Computed values

- surface-hydroxylated (-111)-oriented monoclinic HfO2 carrying 2.3 terminally bound and 2.3 bridged OH per nm², reaction Ru(dmbd)(CO)3 → RuC9H10O3* (in which the surface's O-H bond parts; Ru(dmbd)(CO)3 = tricarbonyl(2,3-dimethylbutadiene)ruthenium), 1.31 nm² surface unit cell: r2SCAN+rVV10 Bader partial charge on the reacting O atom in the transition-state structure -1.23 e, Bader partial charge on the reacting H atom in the transition-state structure 0.65 e, Bader partial charge on the reacting C atom in the transition-state structure 1.03 e
- bare TiN(100) slab, reaction Mo(CO)6 → Mo(CO)5* + CO* at a full inhibitor layer of butanal (bound by butanal → C4H7O* + ½ H2; 5.6 per nm²), 1.78 nm² surface unit cell: rev-vdW-DF2//r2SCAN+rVV10 (remark: not checked against measurements; from a constrained structure, not a true saddle) ΔE‡ relative to the separated reactants 1.85 eV, surface reaction barrier starting from the adsorbed state 2.30 eV, transition-state energy difference between the inhibited and uninhibited surfaces (inhibited − uninhibited, each at its best site) 2.43 eV
- clean Ru(0001), reaction Cu(hfac)2 → Cu(hfac)* + hfac* (Cu(hfac)2 = bis(hexafluoroacetylacetonato)copper) at a full inhibitor layer of aniline (bound by aniline → C6H6N* + ½ H2; 1.9 per nm²), less one molecule per cell,, 1.57 nm² surface unit cell: r2SCAN+rVV10 (remark: not checked against measurements) adsorbed-product state energy with respect to the isolated reactants -4.34 eV
- amorphous SiO2 with 4.1 OH per 100 Å² of surface, tris(methylcyclopentadienyl)yttrium adsorbed on a full inhibitor layer of (dimethylamino)trimethylsilane (bound by SiMe3(NMe2) + H* → SiC3H9* + C2H7N; 2.8 per nm²), less one molecule per cell,, 1.45 nm² surface unit cell: optB88-vdW//r2SCAN+rVV10 (remark: not checked against measurements; one patch of a glass that a learned potential made; the slab has a lower form) energy change on adsorption of the intact molecule (negative if bound) -1.27 eV